Calculated properties

Crystal	Space group	System	Method	Theoretical bandgap [eV]
AlAg4	I4/m	(110) slab, 9.0 Å thick film	HISS	0.00
In2Al2PSb3	Cmm2	-	evGW0@PBEsol	0.73
Si2S3O	C2	-	r²SCAN	3.81
MoV3	Immm	(010) slab, 12.8 Å thick film	SOGGA	0.00
NbVSi	Pnma	(001) surface, 15.7 Å film	HSE	0.00
CaMg2Cu4	-	(100) film, about 8 Å thick (on the ordered crystal's own axes)	GGA-PBEsol	0.00
BaSb2Ga2O7	R32	-	HSE	4.41
Ni3Co	P-6m2	-	HSE	0.00
ZnNi2Sc	P4/mmm	-	PBEsol+DMFT	0.00
Ti3CN2	Cmcm	(110) slab, 8.0 Å thick film	rVV10	0.00
ZnPtMg	F-43m	-	MS-PBEl	0.00
In2CrS4	Imma	-	HSE	0.00